Q: What does HSE06@PBE give for Hf2In2O7 [C2/m] (pressure: 6 GPa)?
A: The calculated smallest direct gap is 1.757 eV.